Computed values

Ti6CoGa2 (P-62m) by MACE-MPA-0 (machine-learned potential) => wavenumber of the lowest-lying optical phonon at the Brillouin zone centre (negative if imaginary) 93.03 cm-1